Computed values

[PBE+D2] RuO2 [P42/mnm], (001) surface, 7.7 Å film: DOS within ~0.2 eV of EF = 0.490 states/eV per atom
[PW91] BeNi3Al2 [Cmmm]: DOS within ~0.2 eV of EF = 0.487 states/eV per atom
[PBE+D3] Lu2InAl2As [Amm2], (010) slab, 8.4 Å thin film: DOS within ~0.2 eV of EF = 0.331 states/eV per atom
[r2SCAN+SOC] IrSn4 [Ccce], (001) slab, 6.3 Å thin film (remark: doubtful): DOS within ~0.2 eV of EF = 0.824 states/eV per atom
[DFT (PBE)] La3Y [P63/mmc], (0001) slab, 6.0 Å thin film: DOS within ~0.2 eV of EF = 1.903 states/eV per atom
[DFT-LDA] CuSe [Pmmn], 2D sheet, 2L: DOS within ~0.2 eV of EF = 0.411 states/eV per atom
[DFT (PBEsol)] ordered Ta0.5Nb0.5C, (110)-oriented film, ~11 Å slab cut parallel to {100} of the cubic parent structure, with Ti occupying the outermost Nb sites (remark: doubtful): DOS within ~0.2 eV of EF = 0.387 states/eV per atom
[DFT (PBE)] Ta2BP [R-3m]: DOS within ~0.2 eV of EF = 0.372 states/eV per atom, Fermi-surface average of vF = 4.531 10⁵ m/s
[optB86b-vdW] ordered Hf0.5Ti0.5Si [P21/m]: DOS within ~0.2 eV of EF = 0.275 states/eV per atom
[DFT-LDA] TaMo, (010) film, about 9 Å thick ({110} on the underlying cubic axes): DOS within ~0.2 eV of EF = 0.837 states/eV per atom
[r2SCAN meta-GGA] ordered Sn0.5Ge0.25Si0.25 [Fmm2]: DOS within ~0.2 eV of EF = 0.337 states/eV per atom, Fermi-surface average of vF = 9.683 10⁵ m/s
[DFT (PBEsol)] PtNi2 [Immm], (100) surface, 6.7 Å film: DOS within ~0.2 eV of EF = 1.644 states/eV per atom, spin polarization near the Fermi level = -70.61 %, max. atomic spin moment ms = 0.872 Bohr magnetons
[LDA (VWN)] ordered Zr0.5Ti0.5Se2 [P2/m]: DOS within ~0.2 eV of EF = 0.236 states/eV per atom
[DFT (PBE)] Cd3In [R-3m], (10-10) slab, 3.9 Å thin film: DOS within ~0.2 eV of EF = 0.589 states/eV per atom
[PBE+D3(BJ)] SnBi, (001)-oriented film, ≈10 Å thick, Sn → Zn substitution at the outermost Sn sites (remark: doubtful): DOS within ~0.2 eV of EF = 0.563 states/eV per atom
[revPBE] WC-type VN (remark: doubtful): DOS within ~0.2 eV of EF = 0.151 states/eV per atom